AuNiYZn [#160]
functional: SevenNet-l3i5 (machine-learned potential)
V/N: 19 Å³/atom